First-principles data

At the HSE06 hybrid DFT level, the (Sr_Hf + H_i) complex in HfZrO4 (hafnium zirconium oxide) [Pc] (polar orthorhombic phase, Hf and Zr in alternate (001) planes, charge 0, spin 1/2, about C1 symmetry, nucleus: Zr with 7 O at 2.02 to 2.29 Å, 4.02 Å from the atom with the most spin) (remark: this charge is never the stable one; the isotropic part is numerically unsure by about 3 MHz; the isotropic part lacks core polarization) shows a principal ⁹¹Zr hyperfine value (smallest in size) of -11.1 MHz, a principal ⁹¹Zr hyperfine value (middle in size) of -11.3 MHz and a principal ⁹¹Zr hyperfine value (largest in size) of -26.7 MHz. At the HSE06 hybrid DFT level, the (C_Si + Zr_Si) complex in alpha-quartz O2Si [P3_221] (charge +1, spin 1/2, about C1 symmetry, nucleus: Zr with 4 O at 1.90 to 2.07 Å, part of the defect, 2.98 Å from the atom with the most spin) (remark: the isotropic part is numerically unsure by about 3 MHz; the isotropic part lacks core polarization) shows a principal ⁹¹Zr hyperfine value (smallest in size) of 0.64 MHz, a principal ⁹¹Zr hyperfine value (middle in size) of 0.84 MHz and a principal ⁹¹Zr hyperfine value (largest in size) of 0.91 MHz. At the HSE06 hybrid DFT level, Mn on Zr's site in monoclinic ZrO2 [P21/c] (charge +1, spin 2, about C1 symmetry, nucleus: Zr with 7 O at 2.04 to 2.28 Å, 3.14 Å from the atom with the most spin) (remark: hardly checked against measurements for such a metal; the isotropic part is numerically unsure by about 3 MHz; the isotropic part lacks core polarization) shows a principal ⁹¹Zr hyperfine value (smallest in size) of -2.79 MHz, a principal ⁹¹Zr hyperfine value (middle in size) of -3.20 MHz and a principal ⁹¹Zr hyperfine value (largest in size) of -4.48 MHz. According to HSE06 hybrid DFT, the point defect Zr_Al in AlN (aluminum nitride) (charge 0, spin 1/2, about Cs symmetry, nucleus: Zr with 5 N at 2.06 to 2.74 Å, part of the defect and with the most spin) (remark: hardly checked against measurements for such a metal; much of the isotropic part may be the PAW potential's error; the isotropic part is numerically unsure by about 3 MHz; the orbital term is left out, and may be large; the isotropic part lacks core polarization) has a principal ⁹¹Zr hyperfine value (smallest in size) of 63.0 MHz, a principal ⁹¹Zr hyperfine value (middle in size) of 78.1 MHz and a principal ⁹¹Zr hyperfine value (largest in size) of 127 MHz. At the HSE06 hybrid DFT level, the (Zr_Hf + N_i) complex in monoclinic HfO2 (charge 0, spin 1/2, about C1 symmetry, nucleus: Zr with 7 O at 2.05 to 2.32 Å and 1 N at 2.73 Å, part of the defect, 2.73 Å from the atom with the most spin) (remark: this charge is never the stable one; the isotropic part is numerically unsure by about 3 MHz; the isotropic part lacks core polarization) shows a principal ⁹¹Zr hyperfine value (smallest in size) of 5.24 MHz, a principal ⁹¹Zr hyperfine value (middle in size) of 6.76 MHz and a principal ⁹¹Zr hyperfine value (largest in size) of 7.89 MHz.